Relaxed structures from a DFT study of ZrCp(NMe2)3 adsorbed on α-quartz SiO2(0001) with 9.7 geminal silanols per nm²

They can include metastable forms and reference structures, such as a clean host or a free molecule. Learned potentials proposed many of the starting structures, and made any amorphous part.

A slab (C11H51N3O84Si35Zr), relaxed in r2SCAN+rVV10 with the first 56 atoms held:
185
Lattice="12.8783 0 0 -6.4392 11.153 0 0 0 33" pbc="T T F"
O 4.898 0.035 5
H 0.004 0.703 5.009
O 0.299 1.628 5
H 8.283 2.296 5.009
O 8.578 3.221 5
H 3.683 3.89 5.009
O 3.978 4.815 5
H -0.916 5.483 5.009
O -0.621 6.408 5
H 7.363 7.076 5.009
O 7.658 8.001 5
H 2.764 8.669 5.009
O 3.058 9.595 5
H -1.836 10.263 5.009
H 6.634 0.006 5.192
H 2.035 1.599 5.192
H 10.314 3.192 5.192
H 5.714 4.786 5.192
H 1.115 6.379 5.192
H -3.485 7.972 5.192
H 4.794 9.565 5.192
O 7.541 0.274 5.441
O 2.942 1.867 5.441
O -1.658 3.46 5.441
O 6.621 5.053 5.441
O 2.022 6.647 5.441
O -2.578 8.24 5.441
O 5.701 9.833 5.441
Si 4.106 0.968 6.098
Si -0.493 2.562 6.098
Si 7.786 4.155 6.098
Si 3.187 5.748 6.098
Si -1.413 7.341 6.098
Si 6.866 8.935 6.098
Si 2.267 10.528 6.098
O 9.677 0.513 6.697
O 5.077 2.107 6.697
O 0.478 3.7 6.697
O 8.757 5.293 6.697
O 4.157 6.887 6.697
O -0.442 8.48 6.697
O -5.042 10.073 6.697
O -0.869 1.538 7.291
O 7.41 3.131 7.291
O 2.81 4.724 7.291
O -1.789 6.317 7.291
O 6.49 7.911 7.291
O 1.891 9.504 7.291
O -2.709 11.097 7.291
Si 10.744 0.739 7.89
Si 6.144 2.333 7.89
Si 1.545 3.926 7.89
Si -3.054 5.519 7.89
Si 5.224 7.113 7.89
Si 0.625 8.706 7.89
Si -3.974 10.299 7.89
O 6.615 0.908 8.474
O 2.015 2.504 8.482
O 10.3 4.104 8.495
O 5.698 5.691 8.481
O 1.103 7.288 8.487
O -3.507 8.879 8.486
O 4.786 10.476 8.488
O 10.059 1.575 9.089
O 5.471 3.164 9.098
O 0.868 4.759 9.096
O 9.139 6.362 9.093
O 4.556 7.953 9.1
O -0.069 9.535 9.088
O -4.65 11.132 9.098
Si 1.738 1.474 9.696
Si 10.022 3.065 9.702
Si 5.428 4.66 9.694
Si 0.83 6.253 9.696
Si -3.772 7.855 9.708
Si 4.519 9.448 9.706
Si -0.115 11.031 9.684
O 4.867 0.097 10.344
O 0.279 1.673 10.358
O 8.563 3.277 10.364
O 3.966 4.855 10.353
O -0.623 6.457 10.369
O 7.676 8.088 10.422
O 3.062 9.665 10.373
O 7.454 0.103 10.814
O 2.872 1.721 10.823
O -1.721 3.289 10.832
O 6.565 4.903 10.818
O 1.969 6.484 10.821
O -2.614 8.091 10.811
O 5.657 9.69 10.83
Si 4.176 1.031 11.469
Si -0.428 2.586 11.491
Si 7.864 4.216 11.477
Si 3.268 5.79 11.471
Si -1.322 7.404 11.477
Si 6.949 9.026 11.53
Si 2.333 10.607 11.467
O 9.793 0.597 11.955
O 5.255 2.123 11.967
O 0.644 3.678 12.003
O 8.944 5.302 11.983
O 4.351 6.871 11.973
O -0.243 8.491 11.979
O -4.883 10.122 12.078
O 3.748 0.2 12.782
O -0.875 1.736 12.787
O 7.412 3.388 12.79
O 2.821 4.947 12.777
O -1.77 6.572 12.789
O 6.472 8.173 12.819
O 1.909 9.771 12.788
Si 10.714 0.882 13.264
Si 6.161 2.479 13.263
Si 1.564 4.061 13.276
Si -3.013 5.655 13.269
Si 5.238 7.237 13.28
Si 0.666 8.857 13.269
Si -3.908 10.44 13.341
O -3.122 9.149 13.937
O 6.901 1.234 13.984
O 2.297 2.834 14.033
O -2.263 4.414 13.984
O 6.005 5.999 13.991
O 1.409 7.607 13.985
O 4.862 10.731 13.985
H 1 6.731 14.146
H -3.54 8.285 14.128
H 4.432 9.864 14.085
H 6.497 0.362 14.164
H 10.216 3.532 14.152
H -0.312 4.826 14.231
H 5.599 5.127 14.172
H 3.307 7.861 14.24
H -1.226 9.539 14.237
H 8.879 1.657 14.276
O 9.834 1.847 14.263
H 1.901 1.979 14.3
H 4.28 3.188 14.252
O 5.235 3.38 14.27
O 0.646 5.006 14.254
H 7.985 6.366 14.261
O 8.942 6.546 14.288
O 4.259 8.073 14.289
O -0.271 9.738 14.282
O 1.735 0.153 14.454
H -5.153 10.887 15.237
H -0.203 2.87 15.425
H 4.557 0.725 15.53
H 7.382 8.348 15.633
H -0.657 1.254 15.961
H 3.582 2.022 16.229
H 5.281 9.453 16.172
C -0.337 2.236 16.312
H -3.993 8.9 16.399
C 4.251 1.196 16.477
H 1.623 4.071 16.649
C -5.065 8.774 16.551
H 5.159 1.613 16.939
H -1.159 2.68 16.895
H -1.54 9.816 16.856
N -5.692 10.044 16.875
N 0.888 2.14 17.076
C 5.756 9.843 17.078
N 3.588 0.242 17.341
H 7.659 8.027 17.345
H 5.254 10.781 17.33
C 1.365 3.437 17.508
C -1.953 10.332 17.735
H 5.566 9.125 17.89
Zr 1.642 0.448 17.958
H 2.267 3.336 18.121
H 0.613 3.978 18.104
H -2.47 9.584 18.341
H -1.098 10.709 18.318
H 5.601 10.777 19.864
C -6.26 11.098 20.024
H -0.008 2.161 20.13
H -5.138 9.171 20.067
C -5.13 10.25 20.137
C 0.615 1.281 20.171
C -3.997 11.063 20.348
C 2.016 1.261 20.362
H 2.652 2.122 20.505
H -2.98 10.723 20.47
